DFT results

| compound | space group | system | functional | remark | result |
|---|---|---|---|---|---|
| MgLaPt2Al2 | P-3m1 | Mn substituting for Mg, 1 in 6 | DFT-PBEsol | - | DOS near EF (about ±0.4 eV) 0.587 states/eV per atom; electron spin polarization in an energy window around EF -4.36 %; total magnetization of the cell 3.151 μ_B; largest atomic spin magnetic moment 3.335 μ_B |
| hexagonal YCuSi | P6_3/mmc | neutral copper vacancy, periodic cell with 24 atoms | DFT-PBEsol | - | DOS near EF (about ±0.4 eV) 0.445 states/eV per atom |
| tetragonal Ag5Cu3 | P4/mmm | lead-on-silver substitution (site 2 of 3), 1 out of 20 | DFT-PBEsol | doubtful | DOS near EF (about ±0.4 eV) 0.305 states/eV per atom |
| monoclinic ordered InTe0.4Se0.2S0.4 | C2/m | - | DFT-HSE06 | - | DOS near EF (about ±0.4 eV) 0.344 states/eV per atom |